DFT results

rhombohedral Co₄Pd (R3̄m, rhombohedral) | MEAM (force field) | single-crystal elastic constant C44 90.56 GPa | ν_VRH 0.318 | longitudinal sound speed in the polycrystalline material 5.972 km s⁻¹ | transverse elastic wave velocity in the polycrystal 3.088 km s⁻¹ | θD from elastic constants 450.3 K
rhombohedral Sc₂In₂TeSe₃ (R3m, rhombohedral) | MACE-MPA-0 (machine-learned potential) | single-crystal elastic constant C44 11.85 GPa | Γ-point frequency of the computational cell's topmost phonon branch 243.5 1/cm | energy of mixing ΔE_mix (reference states: ScInTe₂ and ScInSe₂, both in space group R3m) 4.382 meV per atom | ν_VRH 0.264 | longitudinal sound speed in the polycrystalline material 3.195 km s⁻¹ | transverse elastic wave velocity in the polycrystal 1.808 km s⁻¹
trigonal Au₄In₃Sn₃ (P3m1, trigonal) | PET-OMat-S (machine-learned potential) | single-crystal elastic constant C44 18.99 GPa | ν_VRH 0.366
rhombohedral NiGeO₃ (R3̄, rhombohedral) | rigid-ion Morse (force field) | single-crystal elastic constant C44 70.12 GPa | ν_VRH 0.291 | longitudinal sound speed in the polycrystalline material 7.354 km s⁻¹ | transverse elastic wave velocity in the polycrystal 3.996 km s⁻¹ | θD from elastic constants 620.9 K
MnFeCoNi (P3m1) | PET-OMat-S (machine-learned potential) | single-crystal elastic constant C44 96.63 GPa | ν_VRH 0.185 | longitudinal sound speed in the polycrystalline material 5.818 km s⁻¹ | transverse elastic wave velocity in the polycrystal 3.616 km s⁻¹ | θD from elastic constants 542.4 K; vs measured: MnFeCoNi (Fm-3m): Poisson's ratio 0.22 (polycrystal)
Cs2AlF5 (P4/mmm) | DFT-PBEsol | single-crystal elastic constant C44 15.97 GPa | ν_VRH 0.262 | longitudinal sound speed in the polycrystalline material 3.502 km s⁻¹ | transverse elastic wave velocity in the polycrystal 1.989 km s⁻¹ | θD from elastic constants 240.9 K | harmonic mean of the directional hole effective masses 3.849 m_0
tetragonal HfPt₂ (I4/mmm, tetragonal) | PET-OMAD-S (machine-learned potential) | single-crystal elastic constant C44 72.37 GPa | ν_VRH 0.370
tetragonal MgAuZn₂ (I4/mmm, tetragonal) | PET-MAD-S 1.6 (machine-learned potential) | single-crystal elastic constant C44 26.94 GPa | ν_VRH 0.370 | longitudinal sound speed in the polycrystalline material 3.455 km s⁻¹ | transverse elastic wave velocity in the polycrystal 1.569 km s⁻¹ | θD from elastic constants 209.8 K
tetragonal Zr₃TiRh₄ (P4/mmm, tetragonal) | PET-OMAD-S (machine-learned potential) | single-crystal elastic constant C44 42.12 GPa | ν_VRH 0.402 | longitudinal sound speed in the polycrystalline material 4.843 km s⁻¹ | transverse elastic wave velocity in the polycrystal 1.965 km s⁻¹ | θD from elastic constants 260.6 K
tetragonal AuCuIn (I4/mmm, tetragonal) | PET-MAD-S 1.6 (machine-learned potential) | single-crystal elastic constant C44 27.77 GPa | ν_VRH 0.373 | longitudinal sound speed in the polycrystalline material 3.366 km s⁻¹ | transverse elastic wave velocity in the polycrystal 1.512 km s⁻¹ | θD from elastic constants 194.6 K
CdSbO3 (R3) | SevenNet-l3i5 (machine-learned potential) | single-crystal elastic constant C44 27.45 GPa | Γ-point frequency of the computational cell's topmost phonon branch 624.6 1/cm | ν_VRH 0.366
tetragonal MoCo₃Al₂ (P4/mmm, tetragonal) | PET-OMat-S (machine-learned potential) | single-crystal elastic constant C44 156.2 GPa | ν_VRH 0.254 | longitudinal sound speed in the polycrystalline material 6.850 km s⁻¹ | transverse elastic wave velocity in the polycrystal 3.935 km s⁻¹ | θD from elastic constants 568.0 K
tetragonal ZrRuPdGa (I4̄m2, tetragonal) | PET-OMat-S (machine-learned potential) | single-crystal elastic constant C44 70.86 GPa | ν_VRH 0.351 | longitudinal sound speed in the polycrystalline material 5.045 km s⁻¹ | transverse elastic wave velocity in the polycrystal 2.420 km s⁻¹ | θD from elastic constants 320.6 K
Sc5Ir4In (P4/mmm) | PET-OMat-S (machine-learned potential) | single-crystal elastic constant C44 58.33 GPa | ν_VRH 0.280 | longitudinal sound speed in the polycrystalline material 4.295 km s⁻¹ | transverse elastic wave velocity in the polycrystal 2.375 km s⁻¹ | θD from elastic constants 299.1 K
hexagonal Mg₃NiIn₃Ge₂ (P6̄2m, hexagonal) | MACE-MPA-0 (machine-learned potential) | single-crystal elastic constant C44 19.21 GPa | ν_VRH 0.388 | longitudinal sound speed in the polycrystalline material 3.576 km s⁻¹ | transverse elastic wave velocity in the polycrystal 1.532 km s⁻¹ | θD from elastic constants 189.0 K
hexagonal HfZrB₄ (P6/mmm, hexagonal) | MACE-MPA-0 (machine-learned potential) | single-crystal elastic constant C44 254.7 GPa | ν_VRH 0.154 | longitudinal sound speed in the polycrystalline material 7.995 km s⁻¹ | transverse elastic wave velocity in the polycrystal 5.111 km s⁻¹ | θD from elastic constants 770.3 K
ScAgS2 (P3m1) | DFT-r2SCAN | single-crystal elastic constant C44 10.31 GPa | ν_VRH 0.373 | longitudinal sound speed in the polycrystalline material 4.855 km s⁻¹ | transverse elastic wave velocity in the polycrystal 2.187 km s⁻¹ | θD from elastic constants 266.6 K
tetragonal Ra₂TeH₂ (I4/mmm, tetragonal) | DFT-r2SCAN | single-crystal elastic constant C44 15.67 GPa | ν_VRH 0.267 | longitudinal sound speed in the polycrystalline material 2.815 km s⁻¹ | transverse elastic wave velocity in the polycrystal 1.588 km s⁻¹ | θD from elastic constants 170.1 K
tetragonal MnCo₃ (I4/mmm, tetragonal) | MEAM (force field) | single-crystal elastic constant C44 90.08 GPa | ν_VRH 0.331 | longitudinal sound speed in the polycrystalline material 5.751 km s⁻¹ | transverse elastic wave velocity in the polycrystal 2.892 km s⁻¹ | θD from elastic constants 431.9 K
ScGeSe (P4/nmm) | MACE-MPA-0 (machine-learned potential) | single-crystal elastic constant C44 38.42 GPa | ν_VRH 0.207
SrTiO3 (R3m) | DFT-PBEsol | single-crystal elastic constant C44 48.60 GPa | ν_VRH 0.309 | longitudinal sound speed in the polycrystalline material 6.966 km s⁻¹ | transverse elastic wave velocity in the polycrystal 3.663 km s⁻¹ | θD from elastic constants 535.5 K; vs measured: SrTiO3 (Pm-3m): Poisson's ratio 0.237, Debye temperature 490 K; SrTiO3 (perovskite, Pm-3m): longitudinal speed of sound 8.03 km/s (isotropic aggregate), transverse speed of sound 4.778 km/s (298 K, Hill average of single-crystal elastic constants, ultrasonic pulse)
ilmenite-type zinc metatitanate (R3̄, rhombohedral) | DFT-PBEsol | single-crystal elastic constant C44 38.57 GPa | ν_VRH 0.360 | longitudinal sound speed in the polycrystalline material 7.171 km s⁻¹ | transverse elastic wave velocity in the polycrystal 3.349 km s⁻¹ | θD from elastic constants 517.1 K
tetragonal Rb₂NaZrOF₅ (I4mm, tetragonal) | SevenNet-l3i5+D3(BJ) (machine-learned potential) | single-crystal elastic constant C44 21.51 GPa | ν_VRH 0.265 | longitudinal sound speed in the polycrystalline material 4.197 km s⁻¹ | transverse elastic wave velocity in the polycrystal 2.372 km s⁻¹ | θD from elastic constants 305.5 K
tetragonal Rh₄Ni₃Ge (I4/mmm, tetragonal) | PET-OMat-S (machine-learned potential) | single-crystal elastic constant C44 118.4 GPa | ν_VRH 0.329 | longitudinal sound speed in the polycrystalline material 5.462 km s⁻¹ | transverse elastic wave velocity in the polycrystal 2.756 km s⁻¹ | θD from elastic constants 392.4 K